Formula & System & Functional & Remark & Result \\
\hline
surface step CH$_3$CN* + O* → CH$_2$CN* + OH* on the (111) face of nickel & - & RPBE//rev-vdW-DF2 & not checked against measurements & reaction energy at infinite separation of the adsorbed species 0.72 eV \\
the reaction HN(CH3)2* → N(CH3)2* + H* on Mo(111) & - & r2SCAN+rVV10//rev-vdW-DF2 & not checked against measurements & reaction energy at infinite separation of the adsorbed species -0.76 eV \\
CH$_3$CC* → CH$_3$C* + C* on Ru(10$\bar{1}$1) & - & r2SCAN+rVV10//rev-vdW-DF2 & not checked against measurements & reaction energy at infinite separation of the adsorbed species -1.04 eV \\
the reaction CH2CH* → CH2C* + H* on Rh(111) & - & r2SCAN+rVV10//rev-vdW-DF2 & not checked against measurements; the slab's lower magnetic state isn't used & reaction energy at infinite separation of the adsorbed species -0.53 eV \\
splitting of CH$_2$CO* into co-products CH$_2$* and CO* on the (110) face of tungsten & - & r2SCAN+rVV10//rev-vdW-DF2 & not checked against measurements & reaction energy at infinite separation of the adsorbed species -0.28 eV \\
a-HfO$_2$ with a surface OH coverage of 6.7 per nm² & reaction [C4H4N]* + HfCl4 → Cl* + [C4H4N]HfCl3 at a full inhibitor layer of pyrrole (bound by pyrrole + OH* → C4H4N* + H2O; 3.3 per nm²), less one molecule per cell,, surface cell area 1.19 nm² & ωB97M-V//r2SCAN+rVV10 & not checked against measurements; one patch of a glass that a learned potential made; the separated products may be too high & energy of the separated products relative to the separated reactants -0.22 eV \\
the reaction ring-C5* → CCCCC* on Ir(211) & ring-C5: a ring of bare carbon atoms & RPBE//rev-vdW-DF2 & not checked against measurements & reaction energy at infinite separation of the adsorbed species -1.65 eV \\
a-SiCN:H (39 at.% H, Si$_{36}$N$_{22}$C$_{28}$H$_{54}$) & reaction Si-CH3 + H2S → Si-SH + CH4 of one molecule with one Si-CH3 bond, for one representative 1.86 Å Si–C bond, attacked Si coordinated by 2 N and 2 C, leaving C by 3 H and 1 Si, at 110°, 111° and 112° to the breaking bond & r2SCAN+rVV10 & this method missed its lab check on reaction energies; the glass is a bond-switching model & reaction energy ΔE (from the isolated molecule and bare glass, byproduct released as gas, negative if favorable) -0.83 eV \\
stepped Si(001)-(2×1) with nonrebonded SB steps, H-terminated except at the reaction site & reaction SiH2(g) → SiH2* (addition to dangling bonds; the Si atom bridges the two sites) at two neighbouring atoms of a step's edge (bare Si and bare Si), 4.73 nm² supercell & rev-vdW-DF2//r2SCAN+rVV10 & not checked against measurements; a structure isn't fully relaxed & reaction energy relative to the separated reactants -3.80 eV \\
bare TiN(100) & reaction BuNH2 → C4H10N* + H* (by C-H scission, with the H going to the surface's N; BuNH2 = butylamine), 1.16 nm² cell & r2SCAN+rVV10 & not checked against measurements & ΔE$_{rxn}$ (separated reactants → adsorbed products) -0.07 eV \\
SiOCH, modeled as methylated amorphous SiO$_2$ with 2.8 Si-CH$_3$ and 1.4 OH per nm² & reaction O-H* + Ru(cymene)(chd) → O-Ru(cymene)(chd·H)* (Ru(cymene)(chd) = (1,3-cyclohexadiene)(p-cymene)ruthenium) at a full inhibitor layer of bis(dimethylamino)dimethylsilane (bound by SiMe2(NMe2)2 + H* → SiC4H12N* + C2H7N; 0.7 per nm²), surface cell area 1.45 nm² & r2SCAN+rVV10 & not checked against measurements; one patch of a glass that a learned potential made; the slab may have a lower form & ΔE$_{rxn}$ (separated reactants → adsorbed products) -0.44 eV \\
surface step CH$_3$C(O)O* + O* → CH$_2$C(O)O* + OH* on the (111) face of copper & - & rev-vdW-DF2 & not checked against measurements & reaction energy at infinite separation of the adsorbed species 0.61 eV \\
reaction Ru(chd)(CO)2* → Ru(chd)(CO)* + CO* on Al-terminated RuAl(100) & chd: 1,3-cyclohexadiene & rev-vdW-DF2 & this method puts whole depositions too far uphill & reaction energy at infinite separation of the adsorbed species 0.47 eV \\